{"formula": "cyclo[C(CHCH)CCCHCH]_ad + O_ad → cyclo[C(CHC)CCCHCH]_ad + OH_ad on the (10-15) surface of Ru", "xc": "harmonic transition-state theory on RPBE//rev-vdW-DF2", "log10 of the forward rate constant in s⁻¹ (200 °C, per site at unit coverages)": -0.9, "log10 of the forward rate constant in s⁻¹ (300 °C, per site at unit coverages)": 1.6, "log10 of the forward rate constant in s⁻¹ (400 °C, per site at unit coverages)": 3.4, "log10 of the backward rate constant in s⁻¹ (300 °C, per site at unit coverages)": 1.1}
{"formula": "elementary step Si(CH₃)₃(OC(CH₃)(CHC(CH₃)(O)))* → Si(CH₃)₃* + acac* over Mo(110)", "case": "acac: acetylacetonate", "xc": "harmonic transition-state theory on optB88-vdW//rev-vdW-DF2", "remark": "the same calculation in rev-vdW-DF2 missed its lab check on barriers; it probably has a faster way to split", "log10 of the forward rate constant in s⁻¹ (200 °C)": 4.6, "log10 of the forward rate constant in s⁻¹ (300 °C)": 5.8, "log10 of the forward rate constant in s⁻¹ (400 °C)": 6.7, "log10 of the backward rate constant in s⁻¹ (300 °C, per site at unit coverages)": 1.5, "log10 of the reaction probability per collision from the gas (300 °C)": 0.0}